DFT results

Within transition-state theory on r2SCAN+rVV10, the reaction Mo(cht)(CO)3 → Mo(cht)(CO)2* + CO* (Mo(cht)(CO)3 = tricarbonyl(cycloheptatriene)molybdenum) at a full inhibitor layer of acetic acid (bound by AcOH → C2H3O2* + ½ H2; 7.4 per nm²), less one molecule per cell, on bare W(110) (1.48 nm² cell, gas at 10 Pa) (remark: not checked against measurements; a lower path may exist; an unconfirmed saddle; with estimated vibrations) is found to have a log10 of the net rate per site in s⁻¹, ignoring competing reactions (150 °C) of -18.7, a log10 of the net rate per site in s⁻¹, ignoring competing reactions (250 °C) of -16.0 and a log10 of the net rate per site in s⁻¹, ignoring competing reactions (350 °C) of -14.1.